Computed values

We ran PET-OMat-S (machine-learned potential) on orthorhombic Cu2GeSe3 [Imm2] (-0.5% biaxial strain in the (010) plane) (remark: without LO-TO splitting) and found that its highest phonon wavenumber at q = 0 (without LO–TO splitting) is 252 cm⁻¹.
We ran CAM-B3LYP on KNa2TlBrCl3 [Pm] (-1.5% biaxial strain in the (001) plane) (remark: without LO-TO splitting) and found that its highest phonon wavenumber at q = 0 (without LO–TO splitting) is 173 cm⁻¹.